RhCuAl4 [P4/mmm], at 10 GPa | DFT (r2SCAN) | density of states within about 0.2 eV of the Fermi energy: 0.396 states/eV per atom